{"compound": "SrCaS6", "space_group": "C2", "method": "r2SCAN + spin-orbit coupling", "valence spin splitting [meV]": 0.00, "conduction spin splitting [meV]": 0.00}
{"compound": "Au2O2(SO4)", "space_group": "Pc", "method": "r2SCAN + spin-orbit coupling", "valence spin splitting [meV]": 0.00, "conduction spin splitting [meV]": 6}
{"compound": "Ba2ThBe2As4", "space_group": "C2/m", "method": "r2SCAN + spin-orbit coupling", "valence spin splitting [meV]": 0.00, "valence spin splitting coefficient α [eV Å]": 0.00, "conduction spin splitting [meV]": 0.00, "conduction spin splitting coefficient α [eV Å]": 0.00}
{"compound": "PbSiSe3", "space_group": "C2/m", "method": "r2SCAN + spin-orbit coupling", "valence spin splitting [meV]": 0.00, "valence spin splitting coefficient α [eV Å]": 0.00, "conduction spin splitting [meV]": 0.00, "conduction spin splitting coefficient α [eV Å]": 0.00}
{"compound": "Li7NbO6", "space_group": "R3", "method": "r2SCAN + spin-orbit coupling", "valence spin splitting [meV]": 0.00, "conduction spin splitting [meV]": 0.00}
{"compound": "KVTeO6", "space_group": "P-31c", "method": "r2SCAN + spin-orbit coupling", "valence spin splitting [meV]": 0.00, "valence spin splitting coefficient α [eV Å]": 0.00, "conduction spin splitting [meV]": 0.00, "conduction spin splitting coefficient α [eV Å]": 0.00}
{"compound": "RaLaF5", "space_group": "C2/c", "method": "r2SCAN + spin-orbit coupling", "valence spin splitting [meV]": 0.00, "valence spin splitting coefficient α [eV Å]": 0.00, "conduction spin splitting [meV]": 0.00, "conduction spin splitting coefficient α [eV Å]": 0.00}
{"compound": "NaTlPb2Cl6", "space_group": "R3", "method": "r2SCAN + spin-orbit coupling", "valence spin splitting [meV]": 9, "valence spin splitting coefficient α [eV Å]": 0.21, "conduction spin splitting [meV]": 290, "conduction spin splitting coefficient α [eV Å]": 1.3}
{"compound": "RbBaYCl6", "space_group": "P-31c", "method": "r2SCAN + spin-orbit coupling", "valence spin splitting [meV]": 0.00, "valence spin splitting coefficient α [eV Å]": 0.00, "conduction spin splitting [meV]": 0.00, "conduction spin splitting coefficient α [eV Å]": 0.00}
{"compound": "CdAl2SeS3", "space_group": "P1", "method": "r2SCAN + spin-orbit coupling", "valence spin splitting [meV]": 7, "valence spin splitting coefficient α [eV Å]": 0.11, "conduction spin splitting [meV]": 0.00, "conduction spin splitting coefficient α [eV Å]": 0.06}
{"compound": "Cs2BaCeF8", "space_group": "I-4m2", "method": "r2SCAN + spin-orbit coupling", "valence spin splitting [meV]": 17, "conduction spin splitting [meV]": 2}
{"compound": "LiIn3Cl6", "space_group": "Fm-3m", "method": "r2SCAN + spin-orbit coupling", "valence spin splitting [meV]": 0.00, "valence spin splitting coefficient α [eV Å]": 0.00, "conduction spin splitting [meV]": 0.00, "conduction spin splitting coefficient α [eV Å]": 0.00}
{"compound": "C7H6N4Zn", "space_group": "C2/c", "method": "r2SCAN + spin-orbit coupling", "valence spin splitting [meV]": 0.00, "valence spin splitting coefficient α [eV Å]": 0.00, "conduction spin splitting [meV]": 0.00, "conduction spin splitting coefficient α [eV Å]": 0.00}
{"compound": "alpha-SrBr2", "method": "r2SCAN + spin-orbit coupling", "valence spin splitting [meV]": 0.00, "valence spin splitting coefficient α [eV Å]": 0.00, "conduction spin splitting [meV]": 0.00, "conduction spin splitting coefficient α [eV Å]": 0.00}
{"compound": "C7H7BrN2S", "space_group": "P-1", "method": "r2SCAN + spin-orbit coupling", "valence spin splitting [meV]": 0.00, "valence spin splitting coefficient α [eV Å]": 0.00, "conduction spin splitting [meV]": 0.00, "conduction spin splitting coefficient α [eV Å]": 0.00}
{"compound": "CuSnAsS4", "space_group": "Imma", "method": "r2SCAN + spin-orbit coupling", "valence spin splitting [meV]": 0.00, "valence spin splitting coefficient α [eV Å]": 0.00, "conduction spin splitting [meV]": 0.00, "conduction spin splitting coefficient α [eV Å]": 0.00}
{"compound": "C12H11FeNO5S", "space_group": "P-1", "method": "r2SCAN + spin-orbit coupling", "valence spin splitting [meV]": 0.00, "valence spin splitting coefficient α [eV Å]": 0.00, "conduction spin splitting [meV]": 0.00, "conduction spin splitting coefficient α [eV Å]": 0.00}
{"compound": "ordered GeTe0.5Se0.5", "space_group": "R-3m", "method": "r2SCAN + spin-orbit coupling", "valence spin splitting [meV]": 0.00, "valence spin splitting coefficient α [eV Å]": 0.00, "conduction split off energy [eV]": 0.20, "conduction spin splitting [meV]": 0.00, "conduction spin splitting coefficient α [eV Å]": 0.00}
{"compound": "Cs2KI3", "space_group": "P-3m1", "method": "r2SCAN + spin-orbit coupling", "valence spin splitting [meV]": 0.00, "valence spin splitting coefficient α [eV Å]": 0.00, "conduction spin splitting [meV]": 0.00, "conduction spin splitting coefficient α [eV Å]": 0.00}
{"compound": "Na2Zn(SeO4)2·2H2O", "space_group": "P-1", "method": "r2SCAN + spin-orbit coupling", "valence spin splitting [meV]": 0.00, "valence spin splitting coefficient α [eV Å]": 0.00, "conduction spin splitting [meV]": 0.00, "conduction spin splitting coefficient α [eV Å]": 0.00}
{"compound": "AgGa5S8", "space_group": "P-42m", "method": "r2SCAN + spin-orbit coupling", "valence spin splitting [meV]": 0.00, "conduction spin splitting [meV]": 0.00}
{"compound": "BaCuH3", "space_group": "Cmc2_1", "method": "r2SCAN + spin-orbit coupling", "valence spin splitting [meV]": 0.00, "valence spin splitting coefficient α [eV Å]": 0.06, "conduction spin splitting [meV]": 0.00}
{"compound": "CeSe4Br6", "space_group": "P-1", "method": "r2SCAN + spin-orbit coupling", "valence spin splitting [meV]": 0.00, "valence spin splitting coefficient α [eV Å]": 0.00, "conduction spin splitting [meV]": 0.00, "conduction spin splitting coefficient α [eV Å]": 0.00}
{"compound": "K2GeSe3", "space_group": "P-1", "method": "r2SCAN + spin-orbit coupling", "valence spin splitting [meV]": 0.00, "valence spin splitting coefficient α [eV Å]": 0.00, "conduction spin splitting [meV]": 0.00, "conduction spin splitting coefficient α [eV Å]": 0.00}
{"compound": "Rb4SrBr6", "space_group": "R-3c", "method": "r2SCAN + spin-orbit coupling", "valence spin splitting [meV]": 0.00, "valence spin splitting coefficient α [eV Å]": 0.00, "conduction spin splitting [meV]": 0.00, "conduction spin splitting coefficient α [eV Å]": 0.00}
{"compound": "POCl2F", "space_group": "P2_1/c", "method": "r2SCAN + spin-orbit coupling", "valence spin splitting [meV]": 0.00, "valence spin splitting coefficient α [eV Å]": 0.00, "conduction spin splitting [meV]": 0.00, "conduction spin splitting coefficient α [eV Å]": 0.00}
{"compound": "RbInSnAs2", "space_group": "C2/m", "method": "r2SCAN + spin-orbit coupling", "valence spin splitting [meV]": 0.00, "valence spin splitting coefficient α [eV Å]": 0.00, "conduction spin splitting [meV]": 0.00, "conduction spin splitting coefficient α [eV Å]": 0.00}
{"compound": "Cs2Li2PuO6", "space_group": "R-3m", "method": "r2SCAN + spin-orbit coupling", "valence spin splitting [meV]": 0.00, "valence spin splitting coefficient α [eV Å]": 0.00, "conduction spin splitting [meV]": 0.00, "conduction spin splitting coefficient α [eV Å]": 0.00}
{"compound": "C6H12MgO14P2", "space_group": "P-1", "method": "r2SCAN + spin-orbit coupling", "valence spin splitting [meV]": 0.00, "valence spin splitting coefficient α [eV Å]": 0.00, "conduction spin splitting [meV]": 0.00, "conduction spin splitting coefficient α [eV Å]": 0.00}
{"compound": "Na3Tl2InO6", "space_group": "C2/m", "method": "r2SCAN + spin-orbit coupling", "valence spin splitting [meV]": 0.00, "valence spin splitting coefficient α [eV Å]": 0.00, "conduction spin splitting [meV]": 0.00, "conduction spin splitting coefficient α [eV Å]": 0.00}
{"compound": "CsLiAs", "space_group": "C2/m", "method": "r2SCAN + spin-orbit coupling", "valence spin splitting [meV]": 0.00, "valence spin splitting coefficient α [eV Å]": 0.00, "conduction spin splitting [meV]": 0.00, "conduction spin splitting coefficient α [eV Å]": 0.00}
{"compound": "NaCaBiO3", "space_group": "C2/c", "method": "r2SCAN + spin-orbit coupling", "valence spin splitting [meV]": 0.00, "valence spin splitting coefficient α [eV Å]": 0.00, "conduction spin splitting [meV]": 0.00, "conduction spin splitting coefficient α [eV Å]": 0.00}